Calculated properties

[SevenNet-0 (machine-learned potential)] Au4In7Pd (P-43m, cubic) (remark: doubtful: the cell and its end members may not have kept one structure): energy relative to the composition-weighted average of AuIn2 and AuPd2 in their Fm-3m forms = -38.28 meV per atom